Calculated properties

r2SCAN+U run on Fe2Li5O7 (space group C2/c) finished: formation energy = -1.82 eV per atom
r2SCAN+U run on AlBa2FeO6 (space group P63mc) finished: largest atomic moment = 2.83 μB, magnetisation = 0.00 T, lead of parallel spins over the best other order = -5 meV per magnetic atom